Calculated properties

Task: estimate the r2SCAN result for Pb_Al (site 1 of 6) in trigonal Al6Cu3Ru (space group P3m1) (1 out of 18).
Answer: unit-cell edge length a 4.153 Å, lattice parameter c 10.18 Å, mean dopant-site bond length (CN = 11) 2.871 Å and change in average atomic volume 2.502 %

Q: What does LDA give for a neutral Ag vacancy (site 2 of 2) in AgH2SO5 (space group P-1) (36-atom cell)?
A: The theoretical E_LUMO − E_HOMO is 0.035 eV.

Task: estimate the PBEsol result for trigonal Mo3W2Nb2C7 (space group P3m1).
Answer: elastic tensor component C33 867.0 GPa, elastic tensor component C44 214.2 GPa and Voigt-Reuss-Hill Poisson ratio ν_VRH 0.247

Q: What does PBEsol give for the (100) surface of BaAlSiF (space group P4/nmm) (12.6 Å film)?
A: The surface energy σ is 0.75 J/m².

Q: What does PBEsol+DMFT give for Mn_Cr (site 2 of 4) in trigonal Nb2Cr2C3Si (space group P3m1) (25% Mn doping)?
A: The long-time d-shell moment in the paramagnet (maximum over sites) is 2.028 μB and the max. instantaneous d moment is 2.643 μB.

Q: What does r2SCAN+rVV10+SOC give for a neutral Ga interstitial in AuGa5Te8 (space group C2) (56-atom cell, from the pure elements) (remark: doubtful: it includes the strain energy of another functional's geometry)?
A: The E_form is 1.35 eV.

Q: What does LDA give for a sheet of AsP5 (space group Cm) (1 layer) (remark: doubtful)?
A: The E_vac − E_CBM is 4.44 eV.

Q: What does AM05 give for orthorhombic Ag2RbKO4 (space group Amm2)?
A: The CBM effective mass is 1.39 m_e.

Task: estimate the vdW-DF3-opt2 result for trigonal Au2Pd2Mo (10-10) (space group P-3m1) (9.7 Å thick layer).
Answer: density of electronic states g(E) within roughly 0.2 eV on either side of the Fermi level 0.670 states/eV per atom

Q: What does optB86b-vdW give for rhombohedral PdAg2Co3Sb6 (space group R-3)?
A: The density of electronic states g(E) within roughly 0.4 eV on either side of the Fermi level is 0.657 states/eV per atom.

Q: What does PBEsol give for S_I in a sheet of CdI2 (1 out of 24)?
A: The E_vac − E_CBM is 6.15 eV.

Q: What does r2SCAN give for Mo_Si in stannite-type HgCu2SiTe4 (1 out of 5)?
A: The net spin magnetic moment per cell is 2 μB and the maximum local spin moment is 1.582 μB.

Task: estimate the PBEsol result for Cr_i^0 in trigonal CrMoC (space group P3m1) (27-atom supercell).
Answer: density of electronic states g(E) within roughly 0.4 eV on either side of the Fermi level 0.734 states/eV per atom

Task: estimate the r2SCAN result for a (010) film of Ca2MnO4 (about 14 Å thick (on the ordered crystal's own axes), with Mg for the outermost Ca).
Answer: magnetization M 0.43 μB/atom

Task: estimate the LDA result for trigonal ZnMo2 (10-10) (space group P-3m1) (15.3 Å thick layer).
Answer: theoretical energy band gap 0.00 eV

Task: estimate the PET-MAD-S 1.6 (machine-learned potential) result for rhombohedral Ti4Zr2HfN7 (space group R3m).
Answer: elastic tensor component C44 180.6 GPa and Voigt-Reuss-Hill Poisson ratio ν_VRH 0.240